{"formula": "bare (0001) face of ruthenium", "case": "reaction [C4H9S]* + Hf(NEtMe)4 → NEtMe* + [C4H9S]Hf(NEtMe)3 (Hf(NEtMe)4 = tetrakis(ethylmethylamido)hafnium) at a full inhibitor layer of butanethiol (bound by BuSH → C4H9S* + ½ H2; 5.7 per nm²), less one molecule per cell,, supercell area 1.57 nm², p_gas = 10 Pa", "xc": "transition-state theory on optB88-vdW//r²SCAN+rVV10", "remark": "not checked against measurements; from a constrained structure, not a true saddle; with estimated vibrations", "log10 of the rate constant of the reaction from the adsorbed state in s⁻¹ (250 °C)": -43.7}
{"formula": "amorphous Si3N4 with 4.3 NH2 and 4.3 NH per nm², carrying the product of Ru(tmm)(CO)3 → Ru(tmm)(CO)2* + CO", "case": "reaction Ru(tmm)(CO)2* + H2 → Ru(tmm)(CO)(H2)* + CO, 1.16 nm² cell, gas at 10 Pa", "xc": "transition-state theory on optB88-vdW//r²SCAN+rVV10", "remark": "not checked against measurements; a lower path may exist; its edge-sharing tetrahedra may be unusually reactive; one patch of a glass that a learned potential made; the slab has a lower form; with estimated vibrations", "log10 of the rate constant of the reaction from the adsorbed state in s⁻¹ (250 °C)": -5.7}
{"formula": "bare Mo(110)", "case": "reaction [C4H7O]* + Ru(EtCp)2 → EtCp* + [C4H7O]Ru(EtCp)* (Ru(EtCp)2 = bis(ethylcyclopentadienyl)ruthenium) at a full inhibitor layer of butanal (bound by butanal → C4H7O* + ½ H2; 5.9 per nm²), less one molecule per cell,, 1.54 nm² cell, gas at 10 Pa", "xc": "transition-state theory on rev-vdW-DF2//r²SCAN+rVV10", "remark": "not checked against measurements; from a constrained structure, not a true saddle; with estimated vibrations", "log10 of the rate constant of the reaction from the adsorbed state in s⁻¹ (250 °C)": -46.1}
{"formula": "amorphous HfO2 with 6.7 OH per 100 Å² of surface", "case": "reaction O-H* + HfCp2Cl2 → O-Hf(C5H5)Cl2* + CpH (HfCp2Cl2 = dichlorobis(cyclopentadienyl)hafnium), supercell area 1.19 nm², p_gas = 10 Pa", "xc": "transition-state theory on optB88-vdW//r²SCAN+rVV10", "remark": "r2SCAN+rVV10 missed its lab check on sticking probabilities; one patch of a glass that a learned potential made; with estimated vibrations", "log10 of the rate constant of the reaction from the adsorbed state in s⁻¹ (250 °C)": 4.1}
{"formula": "hydroxylated m-ZrO2(-111) surface (4.5 bridging OH/nm²)", "case": "reaction O-H* + Hf(NMe2)4 → O-Hf(NMe2)3* + HNMe2 (Hf(NMe2)4 = tetrakis(dimethylamido)hafnium) at a full inhibitor layer of butanal (bound by butanal + H* → C4H9O*; 3.0 per nm²), supercell area 1.33 nm², p_gas = 10 Pa", "xc": "transition-state theory on optB88-vdW//r²SCAN+rVV10", "remark": "not checked against measurements; an unconfirmed saddle; with estimated vibrations", "log10 of the rate constant of the reaction from the adsorbed state in s⁻¹ (250 °C)": -2.8}
{"formula": "bare TiN(100) surface", "case": "reaction [C2F3O2]* + MoCl5 → Cl* + [C2F3O2]MoCl4* at a full inhibitor layer of CF3COOH (bound by CF3COOH → C2O2F3* + ½ H2; 5.6 per nm²), less one molecule per cell,, supercell area 1.78 nm², p_gas = 10 Pa", "xc": "transition-state theory on rev-vdW-DF2//r²SCAN+rVV10", "remark": "not checked against measurements; from a constrained structure, not a true saddle; with estimated vibrations", "log10 of the rate constant of the reaction from the adsorbed state in s⁻¹ (400 °C)": -6.1}
{"formula": "bare (110) face of tungsten", "case": "reaction WCl5 → WCl4* + Cl* at a full inhibitor layer of acetic acid (bound by AcOH → C2H3O2* + ½ H2; 7.4 per nm²), less one molecule per cell,, supercell area 1.48 nm², p_gas = 10 Pa", "xc": "transition-state theory on optB88-vdW//r²SCAN+rVV10", "remark": "not checked against measurements; each molecule is taken to wait as the bound ion; the adsorbed precursor is ionized, so this holds only at about one per cell; the inhibitors move aside, over an unknown barrier; with estimated vibrations", "log10 of the rate constant of the reaction from the adsorbed state in s⁻¹ (400 °C)": -3.2}
{"formula": "amorphous SiO2 with 4.1 OH per 100 Å² of surface", "case": "reaction [CH3O3S]* + HfCl4 → Cl* + [CH3O3S]HfCl3 at a full inhibitor layer of methanesulfonic acid (bound by MeSO3H + OH* → CH3SO3* + H2O; 3.4 per nm²), less one molecule per cell,, supercell area 1.45 nm², p_gas = 10 Pa", "xc": "transition-state theory on rev-vdW-DF2//r²SCAN+rVV10", "remark": "not checked against measurements; an unconfirmed saddle; one patch of a glass that a learned potential made; the slab has a lower form; with estimated vibrations", "log10 of the rate constant of the reaction from the adsorbed state in s⁻¹ (250 °C)": 2.5}
{"formula": "amorphous Ta2O5 with 4.7 OH per nm²", "case": "reaction O-H* + Ru(C6H6)(chd) → O-Ru(chd)(C6H6·H)* (Ru(C6H6)(chd) = (benzene)(1,3-cyclohexadiene)ruthenium), 1.27 nm² cell, gas at 10 Pa", "xc": "transition-state theory on ωB97M-V//r²SCAN+rVV10", "remark": "r2SCAN+rVV10 missed its lab check on sticking probabilities; a lower path may exist; one patch of a glass that a learned potential made; the slab has a lower form; with estimated vibrations", "log10 of the rate constant of the reaction from the adsorbed state in s⁻¹ (250 °C)": -3.2}
{"formula": "amorphous Al2O3 with 7.2 OH per 100 Å² of surface", "case": "reaction O-H* + Mo(PhEt)2 → O-Mo(PhEt)(PhEt·H)* (Mo(PhEt)2 = bis(ethylbenzene)molybdenum) at a full inhibitor layer of ethanol (bound by EtOH + OH* → C2H5O* + H2O; 5.4 per nm²), less one molecule per cell,, supercell area 1.11 nm², p_gas = 10 Pa", "xc": "transition-state theory on rev-vdW-DF2//r²SCAN+rVV10", "remark": "not checked against measurements; a spectator ligand has slipped on or left its metal; an unconfirmed saddle; crowded by its periodic images; one patch of a glass that a learned potential made; the slab has a lower form; with estimated vibrations", "log10 of the rate constant of the reaction from the adsorbed state in s⁻¹ (250 °C)": -12.5}